With r2SCAN, we obtain for Er$_5$Pd$_2$Cu$_2$ (No. 139) an E$_{form}$ of -0.55 eV per atom.
With DD-r2SCANH with spin-orbit coupling, we obtain for AuScO2 (R-3m) an energy by which the lowest direct gap exceeds the band gap with the DD-r2SCANH functional of 0.00 eV.